crystal	case	method	remark	percentage of sites with q = +1 as the lowest-energy charge state [%]
substitutional hydrogen on an oxygen site, H_O, in amorphous indium gallium tin oxide (In:Ga:Sn = 4:1:1)	n = 11 electron-trap sites, E_F = E_CBM	DD-PBE0	a learned potential made the glass; not checked against measurements	100
interstitial H in amorphous In-La oxide (In:La = 5:1)	12 sampled sites that can trap electrons, Fermi level at the conduction band minimum	HSE06	a learned potential made the glass; not checked against measurements	100